Simulation summary

rock salt GaN with Zn on 25% of the cation sites and Hf on 25% of the cation sites, stress-free, one quasi-random Ga24Zn12Hf12N48 cell
functional: r2SCAN+rVV10
remark: not checked against measurements
a: 4.349 angstrom

pristine Si0.5Ge0.5(100) with buckled dimers in a p(2×2) arrangement, C atom (bonded to H and 2 C) of intact adsorbed hexafluoroacetylacetone (enol), coverage 0.82 per nm²
functional: PBEsol ΔSCF on r2SCAN+rVV10 geometries
remark: not checked against measurements; one random arrangement of the alloy; less sure, as electrons probably drifted into a level that the hole pulls down
C 1s binding energy shift vs. C bound to H and 2 C in gaseous hexafluoroacetylacetone: -2.27 eV

TiSi [No. 62], diffusion of interstitial N, in the fastest direction, along [010], under 1 bar of N2, as if the solution stayed dilute and no compound formed
functional: r2SCAN+rVV10 + harmonic transition-state theory on rescaled r2SCAN geometries and vibrations
remark: not checked against measurements
log10 permeability in atoms/(m·s) at 100 °C: -1.4
log10 permeability in atoms/(m·s) at 400 °C: 7.2
log10 permeability in atoms/(m·s) at 800 °C: 11.3

second intermediate in the aqueous cleavage of the Ti-O bond of Ti(OH)3-OTi(OH)3 (a cluster model of TiO2) by HO2⁻ (keeping its O-O bond), 3 further explicit waters, etchant at 1 mol/L, a path on which the metal first binds the new group; at this point: with the bond whole and a new group other than water on the metal
functional: ωB97M-V/SMD//B3LYP-D4
WBI of the Ti–O bond to the leaving group: 1.17
IAO charge on the central Ti atom: 1.48 e
net atomic charge of the leaving O from IAO population analysis: -0.77 e